Pt at an W site in a-W<sub>2</sub>N, mean over sites
functional: RPBE on r²SCAN geometries
remark: not checked against measurements; a learned potential made the glass; some hops differ from the host atom's; sites were chosen for an easy hop of the host's atom
E<sub>bind</sub> to an adjacent W vacancy (> 0 for attraction): 0.08 eV

Zn on W's site in amorphous W2C, mean over sites
functional: RPBE on r²SCAN geometries
remark: not checked against measurements; a learned potential made the glass; only 1 site gave a value; sites were chosen for an easy hop of the host's atom
E<sub>bind</sub> to an adjacent W vacancy (> 0 for attraction): -1.07 eV
migration energy for exchange with a neighbouring W vacancy: 0.56 eV
vacancy-mechanism activation energy referenced to W self-diffusion, ΔE<sub>m</sub> − E<sub>b</sub> with E<sub>b</sub> positive for attraction: 0.66 eV

K at an W site in a-W<sub>36</sub>Si<sub>14</sub>N<sub>50</sub>, mean over sites
functional: RPBE on r²SCAN geometries
remark: not checked against measurements; a learned potential made the glass; only 1 site gave a value; sites were chosen for an easy hop of the host's atom
E<sub>bind</sub> to an adjacent W vacancy (> 0 for attraction): 0.80 eV

Na at an W site in a-Ni<sub>55</sub>W<sub>45</sub>, mean over sites
functional: RPBE on r²SCAN geometries
remark: not checked against measurements; a learned potential made the glass; only 1 site gave a value; sites were chosen for an easy hop of the host's atom
E<sub>bind</sub> to an adjacent W vacancy (> 0 for attraction): 0.60 eV

Pd at an W site in a-Ta<sub>40</sub>W<sub>35</sub>Si<sub>25</sub>, mean over sites
functional: PBEsol on r²SCAN geometries
remark: not checked against measurements; a learned potential made the glass; only 1 site gave a value; sites were chosen for an easy hop of the host's atom
E<sub>bind</sub> to an adjacent W vacancy (> 0 for attraction): 0.27 eV
migration energy for exchange with a neighbouring W vacancy: 2.23 eV
vacancy-mechanism activation energy referenced to W self-diffusion, ΔE<sub>m</sub> − E<sub>b</sub> with E<sub>b</sub> positive for attraction: -0.78 eV